Formula & System & Method & Remark & Thermochemical threshold energy at 0 K [eV] \\
\hline
the gas-phase dissociative ionization e⁻ + AuMe(NH3) → Au(NH3)⁺ + CH3 + 2 e⁻ & - & r2SCAN-D4//ωB97X-D3(BJ) & not checked against measurements & 10.24 \\
SnBrI⁺ + I + 2e⁻ channel in electron ionization of gaseous SnBrI$_2$ & - & ωB97M-V//ωB97X-D3(BJ) & not checked against measurements & 9.92 \\
gas-phase dissociative ionization e⁻ + GeMe3(NEt2) → GeMe2(NEt2) + CH3⁺ + 2 e⁻ & - & PBE0-D3(BJ)//ωB97X-D3(BJ) & not checked against measurements & 13.15 \\
the gas-phase dissociative electron attachment e⁻ + Mg(NH2)(NEtMe) → Mg(NEtMe)⁻ + NH2 & - & CCSD(T)//ωB97X-D3(BJ) & not checked against measurements & 2.48 \\
PtBr(CO)⁺ + Br + 2e⁻ channel in electron ionization of gaseous PtBr$_2$(CO) & - & B2GP-PLYP-D3(BJ)//ωB97X-D3(BJ) & not checked against measurements & 11.78 \\
the gas-phase ion-pair formation e⁻ + Si(O)H → SiH⁺ + O⁻ + e⁻ & - & PBE0-D3(BJ)//ωB97X-D3(BJ) & not checked against measurements & 12.61 \\
electron-induced loss of a singly charged bromine cation from gas-phase SeBr$_2$ leaving neutral SeBr and 2 free electrons & - & ωB97M-V//ωB97X-D3(BJ) & not checked against measurements & 13.60 \\
gas-phase dissociative ionization e⁻ + tmeda → (CH3)2NCH2CH2N(CH2)CH3 + H⁺ + 2 e⁻ & parent molecule: tetramethylethylenediamine & B2GP-PLYP-D3(BJ)//ωB97X-D3(BJ) & this method's mean absolute error is over its lab check's limit & 17.36 \\
gas-phase dissociative electron attachment e⁻ + GaH2(NEtMe) → GaH2⁻ + NEtMe & - & CCSD(T)//ωB97X-D3(BJ) & not checked against measurements & 2.35 \\
dissociative electron attachment to gas-phase Zr(SiCl$_3$)Cl$_3$ producing ZrCl$_3$⁻ and SiCl$_3$ & - & PBE0-D3(BJ)//ωB97X-D3(BJ) & not checked against measurements; a ground state's spin is unsure & 1.13 \\
gas-phase dissociative electron attachment e⁻ + BCl(NMe3) → B(NMe3) + Cl⁻ & - & B2GP-PLYP-D3(BJ)//ωB97X-D3(BJ) & not checked against measurements & 1.27 \\
electron-induced heterolytic cleavage BiOF → BiF⁺ + O⁻ in the gas phase & - & r2SCAN-D4//ωB97X-D3(BJ) & not checked against measurements & 10.66 \\